First-principles data

1. beta′-CuZn: PBEsol+SOC density of states within about 0.2 eV of the Fermi energy 0.244 states/eV per atom, average Fermi velocity 13.46 10⁵ m/s